Simulation summary

Within DFT-HSE06, rhombohedral Na4BeP2 in R-3m is found to have a computed least direct gap of 1.83 eV.
Within DFT-HSE06, rhombohedral Ca2BiI in R-3m is found to have a computed least direct gap of 1.69 eV.
Within DFT-HSE06, monoclinic AgMg2InS4 in Cm is found to have a computed least direct gap of 1.72 eV.
monoclinic scandium oxide bromide in C2/m was studied in DFT-HSE06, where its computed least direct gap equals 4.90 eV.
Within DFT-HSE06, rhombohedral sodium metagallate in R-3m is found to have a computed least direct gap of 5.23 eV, a density of 5.06 g/cm³ and an energy above competing phases of 50 meV/atom. In the lab, NaGaO2 (β-NaFeO2 type, Pna21) shows a density of 3.91 g/cm³.
Within DFT-HSE06, cubic Cs2LiLuBr6 in Fm-3m is found to have a computed least direct gap of 5.63 eV.
rhombohedral Na2Zn(CO3)2 in R-3 was studied in DFT-HSE06, where its computed least direct gap equals 6.36 eV.
Within DFT-HSE06, rhombohedral Sr2BiI in R-3m is found to have a computed least direct gap of 1.58 eV.
Within DFT-HSE06, Ba2BiBr in R-3m is found to have a computed least direct gap of 1.45 eV.
trigonal K2SeO3 in P-3 was studied in DFT-HSE06, where its computed least direct gap equals 5.99 eV, its computed band gap with spin-orbit coupling equals 5.76 eV, its density equals 2.93 g/cm³ and its energy above competing phases equals -79 meV/atom. When K2SeO3 (phase not stated) is measured, the density is 2.851 g/cm³.
double perovskite Cs2NaLuCl6 was studied in DFT-PBEsol, where its computed least direct gap equals 5.36 eV.
cubic CsScO2 in Fd-3m was studied in DFT-HSE06, where its computed least direct gap equals 4.39 eV.
trigonal dipotassium hexafluorotitanate in P-3m1 was studied in DFT-HSE06, where its computed least direct gap equals 7.14 eV.
Within DFT-HSE06, rhombohedral Ca2BiBr in R-3m is found to have a computed least direct gap of 1.08 eV.
cubic Zn3BeSe4 in P-43m was studied in DFT-HSE06, where its computed least direct gap equals 3.05 eV.
Within DFT-HSE06, Ca2SbBr in R-3m is found to have a computed least direct gap of 1.54 eV.